r2SCAN meta-GGA predicts that Hf2Au4ZnIn (#123) has a density of 15.05 g/cm³, a cohesive energy of 4.24 eV/atom and a states at Fermi level of 0.27 per eV per atom.
r²SCAN+rVV10 gives Li4CdGe2TeSe6 (#9) a density of 4.22 g/cm³, an energy above competing phases of 7 meV/atom and a cohesive energy of 3.31 eV/atom.
r²SCAN+rVV10 predicts that ordered Mg0.25Zn0.75As (#4) has a density of 5.45 g/cm³, an energy above competing phases of 62 meV/atom and a cohesive energy of 2.67 eV/atom.
r2SCAN meta-GGA gives TaIrSi (F-43m) a density of 12.86 g/cm³ and a cohesive energy of 7.42 eV/atom.
r2SCAN meta-GGA gives Mn4As3Te (Cmmm) a density of 6.09 g/cm³, an energy above competing phases of 104 meV/atom, a cohesive energy of 3.36 eV/atom and a states at Fermi level of 0.31 per eV per atom.
r2SCAN meta-GGA gives K2Ba10Si4O19 (#83) a density of 5.16 g/cm³, an energy above competing phases of 44 meV/atom and a cohesive energy of 5.71 eV/atom.
r²SCAN0 predicts that Mg15NiO16 (#131) has a density of 3.78 g/cm³ and an energy above competing phases of 766 meV/atom.
r²SCAN+rVV10 gives Sr4Te3 (R-3m) a density of 4.24 g/cm³ and a cohesive energy of 3.87 eV/atom.
r2SCAN meta-GGA predicts that Nd3Pt2 (#148) has a density of 10.31 g/cm³, an energy above competing phases of 10 meV/atom and a states at Fermi level of 0.90 per eV per atom.
r2SCAN meta-GGA gives CsY2Si2Te2 (P-3m1) a density of 4.99 g/cm³, a cohesive energy of 4.37 eV/atom and a states at Fermi level of 0.23 per eV per atom.
r2SCAN meta-GGA predicts that La2TiIrO6 (#14) has a density of 8.08 g/cm³, an energy above competing phases of 202 meV/atom and a cohesive energy of 6.55 eV/atom.
r2SCAN meta-GGA predicts that ZrGeO3 (#15) has a density of 4.95 g/cm³ and a cohesive energy of 6.35 eV/atom.
r²SCAN+rVV10 predicts that Tl4SiCS6 (#2) has a density of 5.81 g/cm³, an energy above competing phases of 71 meV/atom and a cohesive energy of 3.76 eV/atom.
r²SCAN+U gives Ni9Rh2O12 (#12) a density of 6.92 g/cm³ and an energy above competing phases of 59 meV/atom.
r2SCAN meta-GGA gives lead monoxide (#62) a density of 9.23 g/cm³ and a cohesive energy of 4.03 eV/atom. In the lab, PbO (phase not stated) shows a density of 9.6 g/cm³ and a cohesive energy of 661.5 kJ/mol (standard enthalpy of atomisation at 298 K).
r2SCAN meta-GGA gives ordered W0.5Mo0.5B4 (#187) a density of 7.38 g/cm³, an energy above competing phases of 8 meV/atom, a cohesive energy of 6.56 eV/atom and a states at Fermi level of 0.10 per eV per atom.
r2SCAN meta-GGA gives Bi2ZnS4 (Fd-3m) a density of 5.80 g/cm³, an energy above competing phases of 83 meV/atom and a cohesive energy of 3.05 eV/atom.
r2SCAN meta-GGA gives OsB (P-6m2) a density of 16.18 g/cm³, a cohesive energy of 7.36 eV/atom and a states at Fermi level of 0.237 per eV per atom.
r2SCAN meta-GGA predicts that ordered RbCuTe0.5S0.5 (#11) has a density of 3.97 g/cm³, an energy above competing phases of 68 meV/atom and a cohesive energy of 3.14 eV/atom.
r2SCAN meta-GGA gives B33 nickel titanium (#63) a density of 6.54 g/cm³, an energy above competing phases of -32 meV/atom, a cohesive energy of 5.07 eV/atom and a states at Fermi level of 0.39 per eV per atom. In the lab, TiNi (austenite, Pm-3m) shows a density of 6.45 g/cm³.
r2SCAN meta-GGA gives calcium gadolinium aluminate (#107) a density of 6.02 g/cm³, an energy above competing phases of 5 meV/atom and a cohesive energy of 6.48 eV/atom.
r2SCAN meta-GGA gives TmRhGa (Pnma) a density of 10.44 g/cm³, an energy above competing phases of -52 meV/atom and a states at Fermi level of 0.52 per eV per atom.
r2SCAN meta-GGA predicts that NaBa8Sr6Gd(O2)16 (P1) has a density of 5.15 g/cm³, an energy above competing phases of 42 meV/atom and a cohesive energy of 4.60 eV/atom.
HSE06+D3 predicts that MnMo17S36 (Amm2) has a density of 5.26 g/cm³ and an energy above competing phases of 54 meV/atom.